DFT results

| compound | case | theory | remark | harmonic wavenumber [cm-1] |
|---|---|---|---|---|
| amorphous SiO2 with a surface OH density of 4.1 nm⁻² | band of the antisymmetric Si-O stretch of O bonded to two Si (mixed with the O-C stretch of CH3 bonded to O; one mode per cell) at the reacting site after the step O-H* + SiPh(OMe)3 → O-SiPh(OMe)2* + MeOH, in-plane cell area of 1.5 nm² | GGA-PBEsol | such values missed their lab check in r2SCAN+rVV10; one small patch, and a learned potential made the glass; the product may have lower forms | 1004 |